Computed values

Q: What does r2SCAN+rVV10 give for V₃Te₂Se₄ (P3m1)?
A: The sizes of spin moments (with spin-orbit coupling, V) is 1.13 μB.

Task: estimate the DFT (r2SCAN) result for Li₄PaS₄ (C2/m).
Answer: sizes of spin moments (with spin-orbit coupling, Pa) 0.84 μB

Task: estimate the DFT (r2SCAN) result for RbHgBeF₆ (C2).
Answer: sizes of spin moments (with spin-orbit coupling, Hg) 0.29 μB

Task: estimate the DFT (r2SCAN) result for U₂Ru₃Be (R3̄m).
Answer: sizes of spin moments (with spin-orbit coupling, U) 1.07 μB, sizes of spin moments (with spin-orbit coupling, Ru) 0.19 μB and net spin moment (with spin-orbit coupling) 2.03 μB per formula unit

Q: What does r2SCAN+U give for RaFe₂(P₂O₇)₂ (P1̄)?
A: The sizes of spin moments (with spin-orbit coupling, Fe) is 4.06 μB.

Q: What does r2SCAN+U give for double perovskite Sr₂NiReO₆?
A: The sizes of spin moments (with spin-orbit coupling, Ni) is 1.72 μB, the sizes of spin moments (with spin-orbit coupling, Re) is 0.45 μB and the net spin moment (with spin-orbit coupling) is 2.94 μB per formula unit.

Task: estimate the r2SCAN+rVV10 result for K₃USn₂Te₆ (C2/m).
Answer: sizes of spin moments (with spin-orbit coupling, U) 1.58 μB

Q: What does r2SCAN+U give for Cs₂CuPu₃O₁₂ (P1̄)?
A: The sizes of spin moments (with spin-orbit coupling, Cu) is 0.59 μB and the net spin moment (with spin-orbit coupling) is 4.79 μB per formula unit.

Q: What does r2SCAN+rVV10 give for BaSrBi (P4/nmm)?
A: The sizes of spin moments (with spin-orbit coupling, Sr) is 0.20 μB.

Q: What does r2SCAN+rVV10 give for K₄UNp₃S₈ (R3̄m)?
A: The sizes of spin moments (with spin-orbit coupling, U) is 2.37 μB, the sizes of spin moments (with spin-orbit coupling, Np) is 3.52 μB and the net spin moment (with spin-orbit coupling) is 14.50 μB per formula unit.

Q: What does DFT (r2SCAN) give for MnPt₂Au (I4/mmm)?
A: The sizes of spin moments (with spin-orbit coupling, Mn) is 4.14 μB.

Q: What does DFT (r2SCAN) give for RhRuTaO₆ (P4₂nm)?
A: The sizes of spin moments (with spin-orbit coupling, Ru) is 0.99 μB.

Task: estimate the DFT (r2SCAN) result for FeNi₁₂Sb₃ (P4/mmm).
Answer: sizes of spin moments (with spin-orbit coupling, Fe) 3.25 μB and net spin moment (with spin-orbit coupling) 6.41 μB per formula unit

Task: estimate the r2SCAN+U result for Np3CmO8 (P-1).
Answer: sizes of spin moments (with spin-orbit coupling, Cm) 6.22 μB and net spin moment (with spin-orbit coupling) 14.48 μB per formula unit

Q: What does r2SCAN+rVV10 give for Rb₂Pa₂NpSe₆ (C2/m)?
A: The sizes of spin moments (with spin-orbit coupling, Pa) is 1.12 μB and the sizes of spin moments (with spin-orbit coupling, Np) is 3.61 μB.

Q: What does r2SCAN+U+rVV10 give for RbTlFe₂Br₈ (P1̄)?
A: The sizes of spin moments (with spin-orbit coupling, Fe) is 3.88 μB.

Task: estimate the r2SCAN+U result for RaFeOsO6 (P312).
Answer: sizes of spin moments (with spin-orbit coupling, Fe) 3.93 μB and sizes of spin moments (with spin-orbit coupling, Os) 0.38 μB

Task: estimate the r2SCAN+U result for Sr₂CeUO₆ (P2₁/c).
Answer: sizes of spin moments (with spin-orbit coupling, Ce) 0.93 μB and sizes of spin moments (with spin-orbit coupling, U) 0.84 μB

Task: estimate the r2SCAN+U result for Ba₂Cu₂PtO₆ (Cm).
Answer: sizes of spin moments (with spin-orbit coupling, Cu) 0.49 μB

Q: What does DFT (r2SCAN) give for Fe₃Ir₃Si₂ (R3m)?
A: The sizes of spin moments (with spin-orbit coupling, Ir) is 0.51 μB and the net spin moment (with spin-orbit coupling) is 10.37 μB per formula unit.

Q: What does r2SCAN+rVV10 give for Sr2CuO2I2 (I4/mmm)?
A: The sizes of spin moments (with spin-orbit coupling, Cu) is 0.50 μB.

Q: What does r2SCAN+U give for Ba2LuWO6 (R-3m)?
A: The sizes of spin moments (with spin-orbit coupling, W) is 0.41 μB.

Task: estimate the r2SCAN+rVV10 result for Tl₃NpPu₂Te₆ (C2/m).
Answer: sizes of spin moments (with spin-orbit coupling, Np) 3.68 μB and sizes of spin moments (with spin-orbit coupling, Pu) 4.80 μB

Task: estimate the r2SCAN+U+rVV10 result for MnNpCl5 (C2/c).
Answer: sizes of spin moments (with spin-orbit coupling, Mn) 4.34 μB, sizes of spin moments (with spin-orbit coupling, Np) 3.54 μB and net spin moment (with spin-orbit coupling) 1.12 μB per formula unit